Computed values

| compound | symmetry | system | theory | remark | result |
|---|---|---|---|---|---|
| MgCN2 (magnesium cyanamide) | R-3m, No. 166 | +1% biaxial strain in the (11-20) plane | PBEsol | doubtful: two programs disagree under PBEsol | average lattice thermal conductivity at 300 K 22.53 W/m-K; c-axis lattice thermal conductivity at 300 K 27.18 W/m-K; orientation-averaged phonon thermal conductivity at 300 K for isotopically pure material 23.26 W/m-K |
| LiNbOsGe | F-43m | - | N12 | - | lowest ω_opt(Γ) (< 0 if imaginary) 196.0 1/cm; mean electronic dielectric constant ε∞ 24.33; zero-frequency electronic refractive index (directional average) 4.933; ne − no 0.000 |
| B-tantalum(V) oxide | - | -1% biaxial strain in the (001) plane | HSE06+BSE | doubtful: the reference from which the result counts may be unsound | exciton binding energy (lowest direct state) 0.564 eV |
| Fe1 Ge1 La1 | I4_1md, No. 109 | - | PET-OMat-S (machine-learned potential) | not the ground state | B0 50 GPa |
| Ba1 Ir2 Ti2 | I4/mmm, No. 139 | - | PBEsol | - | calculated density 10.02 g cm⁻³; mean nearest-neighbour distance 2.707 Å; lattice parameter a 4.297 Å; c lattice constant 11.08 Å; average Ba-site bond length (16 nearest neighbors) 3.427 Å |
| Ba1 O3 Sn2 | C2/c, No. 15 | - | AM05 | doubtful | effective mass of electrons 0.63 m_e |
| F6 Y1 Zr1 | Fm-3m, No. 225 | +1% uniaxial strain along [110] | PBEsol | without LO-TO splitting | highest optical phonon frequency at Γ 534 1/cm |
| Se1 Si1 Y2 | I4_1/amd, No. 141 | - | r²SCAN | doubtful | electron-phonon resistivity at 300 K 37.1 μΩ·cm |
| CuSbTe | Pmn21 | - | PBEsol | - | V/N 23.2 Å3/atom |
| PbSn5Se6 | C2/m | +3.6% shear strain between [001] and [010] | HISS | - | theoretical Eg 0.00 eV |
| Au1 Ca1 Zn3 | I4mm, No. 107 | - | r²SCAN | - | calculated density 7.478 g cm⁻³; mean nearest-neighbour distance 2.660 Å; lattice parameter a 4.139 Å; c lattice constant 11.23 Å; average Ca-site bond length (16 nearest neighbors) 3.339 Å |
| Ba3 O9 Sc4 | R-3m, No. 166 | - | LDA | doubtful: it includes the strain energy of another functional's geometry | formation enthalpy -3.65 eV atom⁻¹ |
| Au1 Ca1 Ga1 Sr1 | R3m, No. 160 | - | optB86b-vdW | - | theoretical Eg 0.00 eV |
| Ga1 Ge2 P1 | I-42d, No. 122 | - | PBEsol | - | B0 69 GPa |
| Ag1 Al2 Pd1 Ta2 | C2/m, No. 12 | - | PBEsol | - | lowest ω_opt(Γ) (< 0 if imaginary) 53.10 1/cm |
| Li2CdSnTe2Se2 | Fmm2 | - | TASK | - | effective mass of electrons 0.33 m_e |
| Ru2 Si2 Y1 | Fmmm, No. 69 | - | r²SCAN+rVV10 | - | V/N 16.4 Å3/atom |
| I4 Mn1 Rb2 | I4/mmm, No. 139 | - | MACE-MPA-0 (machine-learned potential) | - | Debye temperature from elastic wave velocities 134.2 K |
| Ba2 Cu1 F2 O2 | I4/mmm, No. 139 | - | WC | without LO-TO splitting | highest optical phonon frequency at Γ 544 1/cm |
| Au1 Cu5 Sn2 | I4/mmm, No. 139 | - | optPBE-vdW | - | formation enthalpy 0.06 eV atom⁻¹ |
| Mn4GaAl | Cmmm | -3.6% biaxial strain in the (001) plane | HSE06 | - | theoretical Eg 0.00 eV |
| La2 Mg1 O6 Si1 | R-3, No. 148 | - | r²SCAN | - | effective mass of electrons 0.89 m_e |
| O4 Si1 Sn1 | I-4, No. 82 | at 10 GPa | r²SCAN | - | V/N 12.1 Å3/atom |
| YScSe2 | R3m | - | optB86b-vdW | - | density of states within about 0.2 eV of the Fermi energy 0.356 states/eV per atom; average Fermi velocity 2.878 10⁵ m/s |